DFT results

vdW-DF-C09 gives TeTi₂ (space group C2/m) (remark: doubtful: it includes the strain energy of another functional's geometry) an enthalpy of formation of -0.50 eV/atom.
LDA predicts that CaGe₃ (space group I4/mmm) (remark: doubtful: it includes the strain energy of another functional's geometry) has an enthalpy of formation of -0.36 eV/atom.
SevenNet-l3i5 (machine-learned potential) gives Pt₃S₄SeTe (space group R3) (remark: doubtful: it includes the strain energy of another functional's geometry) an enthalpy of formation of -0.32 eV/atom.
r2SCAN-L predicts that YZr2N3 (space group P-3m1) (remark: doubtful: it includes the strain energy of another functional's geometry) has an enthalpy of formation of -1.91 eV/atom.
MS-PBEl predicts that Ag₃KSSe₃Zr (space group R3m) has an enthalpy of formation of -0.77 eV/atom.
PBEsol predicts that Au₂InPd (space group I4̄m2) has an enthalpy of formation of -0.29 eV/atom.
r²SCAN predicts that GaOSc₃ (space group Cmcm) has an enthalpy of formation of -1.67 eV/atom.
WC gives Ni4Au2Sn7 (space group C2/m) (remark: doubtful: it includes the strain energy of another functional's geometry) an enthalpy of formation of -0.15 eV/atom.
LDA gives TiNiCu2 (space group P4/nmm) (remark: doubtful: it includes the strain energy of another functional's geometry) an enthalpy of formation of -0.19 eV/atom.
r²SCAN predicts that Si₁₀TaV₂W₂ (space group I4/mmm) has an enthalpy of formation of -0.36 eV/atom.
AM05 gives GeHfNb₂Si₂Zr₃ (space group Amm2) (remark: doubtful: it includes the strain energy of another functional's geometry) an enthalpy of formation of -0.59 eV/atom.
LDA gives BaCaGe (space group Pnma) (remark: doubtful: it includes the strain energy of another functional's geometry) an enthalpy of formation of -0.70 eV/atom.
PBEsol predicts that Ag₂CoSc₃ (space group Cmmm) has an enthalpy of formation of -0.31 eV/atom.
SevenNet-0+D3(BJ) (machine-learned potential) gives Rb₆Se₅Te (space group P31m) (remark: doubtful: it relaxed to a cell whose proportions differ from the given one's by over 8%) an enthalpy of formation of -0.97 eV/atom.
TPSS predicts that YScTa2Ir4Sb4 (space group Pm) (remark: doubtful: it includes the strain energy of another functional's geometry) has an enthalpy of formation of -0.69 eV/atom.
PBEsol predicts that As₃BaCu₃Sr₂ (space group R32) has an enthalpy of formation of -0.78 eV/atom.